Computed values

PBEsol gives antisite disorder in Al3Ir (P63/mmc) (long-range order parameter 0.75, where 1 is ordered and 0 random) (remark: the perfect host distorts too; the lattice partly rebuilt itself on relaxing) a typical Ir–Ir nearest-neighbor distance of 3.30 Å, a typical distance d(Ir–Al) to the closest Al atom of 2.45 Å and a typical Al–Al nearest-neighbor distance of 2.67 Å.